First-principles data

near-interface V_O for SiO2 on the polar c-plane faces of 4H-SiC, C-face (000-1) 4H-SiC/a-SiO2 interface 2, site 5.3 Å into the SiO2, bonded to 2 Si | HISS (remark: one site in one model; shallow levels aren't counted) | stable charge with the Fermi level at the VBM of 4H-SiC: 2 e | stable charge with the Fermi level at the CBM of 4H-SiC: 0.00 e